## zinc telluride (F-43m, No. 216), under uniaxial tension along [110], all other stress components relaxed
DFT (r2SCAN) results
shortest Zn-Te distance (among the unstrained crystal's neighbours, at the highest stress): 2.6 Å
longest Zn-Te distance (among the unstrained crystal's neighbours, at the highest stress): 2.97 Å